According to DFT-HSE06, Zr<sub>4</sub>NiCo (I422, no. 97) has a volume of 18.2 Å³/atom.
According to MACE-MPA-0 (machine-learned potential), Sc<sub>3</sub>MnPb<sub>2</sub> (P-3m1, no. 164) has a bulk modulus of 62 GPa.